DFT results

| Formula | Symmetry | System | Theory | Remark | Result |
|---|---|---|---|---|---|
| LaScBi2O6 | R3 | - | HSE12 | - | computed largest energy gap near the Fermi level 4.670 eV; computed electronic gap between occupied and empty levels 4.670 eV |
| Ca$_{5}$Si$_{2}$Bi | Fmmm, No. 69 | V$_\text{Ca}^{0}$ defect (9-fold site), 32-site supercell | DFT (LDA) | - | density of states N(E) averaged over approximately E$_{F}$ ± 0.4 eV 0.316 states/eV per atom |
| Y6C2N | C2/m | neutral C-on-N antisite, 36-atom cell, from the pure elements | DFT-PBEsol | - | defect formation enthalpy ΔH$_{f}$ 2.6 eV |
| Ti$_{4}$SbN$_{2}$S | P$\bar{6}$m2, No. 187 | - | DFT-r2SCAN | - | volume per atom 13 Å³/atom |
| CoB$_{2}$SnO$_{6}$ | R$\bar{3}$, No. 148 | - | DFT (LDA) | doubtful | computed largest energy gap near the Fermi level 1.018 eV |
| rhodium cobalt phosphide (RhCoP) | P4/nmm, No. 129 | (100) face, 8.7 Å thin film | DFT-r2SCAN | - | work function φ 4.9 eV |
| RuCo2Ni2Al5 | P4mm | (110) surface, 8.2 Å film | DFT-HSE06 | - | density of states N(E) averaged over approximately E$_{F}$ ± 0.2 eV 0.344 states/eV per atom; spin polarisation near the Fermi level 10.42 %; maximum site-projected spin moment 1.545 μ_B |
| intermetallic Y$_{4}$Zn$_{3}$Sn | R$\bar{3}$m, No. 166 | (10$\bar{1}$0) face, 5.8 Å thin film | DFT-HSE06 | - | work function φ 3.4 eV |
| tetragonal scheelite VBiO$_{4}$ | - | (101) face, 4.7 Å thin film | r²SCAN+D3(BJ)-ATM | - | γ$_{surf}$ 0.4 J/m2 |
| Al$_{4}$P$_{2}$AsSb | P3m1, No. 156 | - | TPSS | - | computed largest energy gap near the Fermi level 0.579 eV; computed electronic gap between occupied and empty levels 0.579 eV |
| rubidium lithium titanium chloride (Rb$_{2}$LiTiCl$_{6}$) | P$\bar{3}$m1, No. 164 | - | DFT-HSE06 | - | unit-cell parameter a 7.168 angstrom; lattice parameter c 6.069 angstrom; mass per unit volume 2.696 g/cm3; ⟨d$_{NN}$⟩ 2.665 angstrom |
| intermetallic Ta$_{3}$Mo$_{2}$ | R$\bar{3}$m, No. 166 | - | BEEF-vdW | - | density of states N(E) averaged over approximately E$_{F}$ ± 0.4 eV 0.773 states/eV per atom |
| intermetallic Sr$_{4}$Ca$_{3}$ | - | (110) thin film, ~10 Å thick ({110} of the parent cubic lattice) | vdW-DF-cx | - | computed band gap 0.0 eV |
| intermetallic MgSc$_{4}$Ag | - | (101) thin film, t ≈ 13 Å, outermost Sc atoms replaced with Y | PBEsol+SOC | - | density of states N(E) averaged over approximately E$_{F}$ ± 0.2 eV 1.642 states/eV per atom |
| C11b AlCr$_{2}$ | I4/mmm, No. 139 | - | optB88-vdW | - | density of states N(E) averaged over approximately E$_{F}$ ± 0.4 eV 0.788 states/eV per atom |
| intermetallic CaRhBi | Pnma, No. 62 | (010) face, 7.0 Å thin film | DFT-HSE06 | - | work function φ 3.7 eV |